Computed values

| crystal | space group | system | theory | remark | result |
|---|---|---|---|---|---|
| Y$_{6}$BiO$_{12}$ | R$\bar{3}$ | N-on-O substitution (4-fold site), x_N = 8.33% | DFT-LDA | - | mean density of states in a window of roughly ±0.4 eV centred on E$_{F}$ 0.051 states/eV per atom |
| Ni | R-3m | neutral Ni vacancy (site 1 of 2), 27-atom cell | HSE06 hybrid DFT | doubtful: the run may have ended in a false, metastable or unconverged electronic or spin state | mean density of states in a window of roughly ±0.4 eV centred on E$_{F}$ 0.317 states/eV per atom; spin polarization near E$_{F}$ -31.43 %; total spin magnetic moment of the cell 22.6 μB; highest spin moment of any atom 1.108 μB |
| Hf$_{6}$In$_{5}$Sb | Cmmm | - | HSE06 hybrid DFT | - | mean density of states in a window of roughly ±0.4 eV centred on E$_{F}$ 0.465 states/eV per atom |
| ZrNbMoN$_{3}$ | P$\bar{3}$m1 | neutral H at an interstitial site, simulation box of 48 atoms | DFT (PBEsol) | - | mean density of states in a window of roughly ±0.4 eV centred on E$_{F}$ 0.376 states/eV per atom |
| platinum ditelluride (PtTe$_{2}$) | P$\bar{3}$m1 | Ga-on-Pt substitution, 1/9 substitution | r2SCAN-L | - | mean density of states in a window of roughly ±0.4 eV centred on E$_{F}$ 0.368 states/eV per atom |
| Mg$_{4}$IrPdIn$_{2}$ | P$\bar{6}$m2 | - | HSE06 hybrid DFT | - | mean density of states in a window of roughly ±0.4 eV centred on E$_{F}$ 0.387 states/eV per atom |
| La$_{4}$P$_{3}$F | Cmmm | - | HSE06 hybrid DFT | - | mean density of states in a window of roughly ±0.4 eV centred on E$_{F}$ 0.331 states/eV per atom |
| Pd$_{7}$Au$_{2}$ | P$\bar{3}$1m | - | DFT (PBEsol) | - | mean density of states in a window of roughly ±0.4 eV centred on E$_{F}$ 1.421 states/eV per atom |
| MnZnFe$_{4}$O$_{8}$ | F$\bar{4}$3m | - | DFT (PBEsol) | - | mean density of states in a window of roughly ±0.4 eV centred on E$_{F}$ 0.678 states/eV per atom; spin polarization near E$_{F}$ -86.65 %; highest spin moment of any atom 3.609 μB |
| Fe3Si | Fm-3m | Os substituting for Fe (next to 4 Fe and 4 Si), 1 in 24 | DFT (PBEsol) | - | mean density of states in a window of roughly ±0.4 eV centred on E$_{F}$ 0.888 states/eV per atom; spin polarization near E$_{F}$ 18.16 %; total spin magnetic moment of the cell 37.13 μB; highest spin moment of any atom 2.514 μB |
| Ba$_{3}$Au$_{8}$Sn$_{3}$ | P$\bar{1}$ | - | DFT-LDA | - | mean density of states in a window of roughly ±0.4 eV centred on E$_{F}$ 0.409 states/eV per atom |
| Mo3ReS6Te2 | Pmm2 | Cl substituting for S (site 2 of 3), 8.33% Cl | HSE06+D3(BJ) | - | mean density of states in a window of roughly ±0.4 eV centred on E$_{F}$ 0.148 states/eV per atom |
| Ir7Ga | Fm-3m | neutral C interstitial, 32-atom cell | r2SCAN+rVV10 | - | mean density of states in a window of roughly ±0.4 eV centred on E$_{F}$ 0.754 states/eV per atom |
| FePt$_{2}$Ni | P4/mmm | Cd-on-Fe substitution, 1/8 substitution | HSE03 | - | mean density of states in a window of roughly ±0.4 eV centred on E$_{F}$ 0.293 states/eV per atom; spin polarization near E$_{F}$ -31.04 %; total spin magnetic moment of the cell 39.17 μB; highest spin moment of any atom 3.720 μB |
| Sc$_{8}$C$_{2}$N$_{2}$Se$_{3}$S | C2/m | - | DFT (PBEsol) | - | mean density of states in a window of roughly ±0.4 eV centred on E$_{F}$ 0.269 states/eV per atom; alloy formation enthalpy from the P2/m parent compounds Sc$_{4}$CNSe$_{2}$ and Sc$_{4}$CNS$_{2}$ 7.282 meV/atom |
| Mo$_{3}$Cr$_{13}$ | Amm2 | Fe-on-Cr substitution (site 3 of 7), 1/26 substitution | DFT (PBEsol) | - | mean density of states in a window of roughly ±0.4 eV centred on E$_{F}$ 0.872 states/eV per atom; spin polarization near E$_{F}$ 4.60 %; total spin magnetic moment of the cell 2.297 μB; highest spin moment of any atom 1.687 μB |
| Ba$_{2}$Ag$_{3}$ZnAl$_{4}$ | P$\bar{4}$m2 | neutral Zn on the Al site (site 3 of 3), simulation box of 30 atoms | BEEF-vdW | - | mean density of states in a window of roughly ±0.4 eV centred on E$_{F}$ 0.547 states/eV per atom |
| MgY$_{2}$ScC | P4/mmm | - | r2SCAN meta-GGA | - | mean density of states in a window of roughly ±0.4 eV centred on E$_{F}$ 0.836 states/eV per atom |
| Al27Cu2Ni16 | C2/m | close pair | HISS | - | mean density of states in a window of roughly ±0.4 eV centred on E$_{F}$ 0.189 states/eV per atom |
| Ti$_{4}$Mn$_{3}$Fe | P4/mmm | - | DFT (PBEsol) | - | mean density of states in a window of roughly ±0.4 eV centred on E$_{F}$ 0.995 states/eV per atom; spin polarization near E$_{F}$ -29.43 %; highest spin moment of any atom 0.873 μB |
| B2 nickel monoaluminide | Pm$\bar{3}$m | Bi-on-Ni substitution, 1/16 substitution | DFT (PBEsol) | - | mean density of states in a window of roughly ±0.4 eV centred on E$_{F}$ 0.376 states/eV per atom |
| RuRh$_{5}$Pd$_{2}$ | I4/mmm | neutral Ru vacancy, simulation box of 32 atoms | DFT (PBEsol) | - | mean density of states in a window of roughly ±0.4 eV centred on E$_{F}$ 1.330 states/eV per atom |
| LaRh$_{6}$Ge$_{3}$As | P$\bar{6}$m2 | Bi-on-Ge substitution, 1/9 substitution | r2SCAN meta-GGA | - | mean density of states in a window of roughly ±0.4 eV centred on E$_{F}$ 0.399 states/eV per atom |
| Mg$_{3}$Hf$_{2}$ | R$\bar{3}$m | W-on-Hf substitution, 1/14 substitution | r2SCAN meta-GGA | - | mean density of states in a window of roughly ±0.4 eV centred on E$_{F}$ 0.604 states/eV per atom |
| Zr$_{2}$TiN | Immm | neutral C at an interstitial site, simulation box of 36 atoms | HSE06 hybrid DFT | - | mean density of states in a window of roughly ±0.4 eV centred on E$_{F}$ 0.418 states/eV per atom |
| Pd$_{5}$SnSi | P4/mmm | Ge-on-Si substitution, 1/4 substitution | r2SCAN meta-GGA | - | mean density of states in a window of roughly ±0.4 eV centred on E$_{F}$ 0.200 states/eV per atom |
| Hf$_{4}$AlC$_{3}$ | P6$_{3}$/mmc | neutral C vacancy (site 1 of 2), simulation box of 48 atoms | DFT (PBEsol) | - | mean density of states in a window of roughly ±0.4 eV centred on E$_{F}$ 0.271 states/eV per atom |
| Fe$_{2}$CoSnN | P4/mmm | neutral N on the Sn site, simulation box of 30 atoms | r2SCAN meta-GGA | - | mean density of states in a window of roughly ±0.4 eV centred on E$_{F}$ 0.629 states/eV per atom; spin polarization near E$_{F}$ -28.66 %; total spin magnetic moment of the cell 33.66 μB; highest spin moment of any atom 2.900 μB |
| Sc$_{6}$As$_{2}$P$_{3}$S | P$\bar{1}$ | Ti-on-Sc substitution (next to 1 As, 3 P and 2 S), 1/18 substitution | DFT (PBEsol) | - | mean density of states in a window of roughly ±0.4 eV centred on E$_{F}$ 0.259 states/eV per atom |
| PtAu$_{4}$Ag | Cmc2$_{1}$ | neutral Ag vacancy, simulation box of 36 atoms | HSE06 hybrid DFT | - | mean density of states in a window of roughly ±0.4 eV centred on E$_{F}$ 0.282 states/eV per atom |
| Pt5Se6Te4 | P-3m1 | P substituting for Te (site 2 of 2), 1 in 12 | r2SCAN+rVV10 | - | mean density of states in a window of roughly ±0.4 eV centred on E$_{F}$ 0.310 states/eV per atom |
| NbW$_{3}$ | P4$_{2}$/mmc | neutral W vacancy (12-fold site), simulation box of 32 atoms | HSEsol | - | mean density of states in a window of roughly ±0.4 eV centred on E$_{F}$ 0.506 states/eV per atom |